Simulation summary

* GaAl₂P₃ (#156): LDA computed band gap 1.43 eV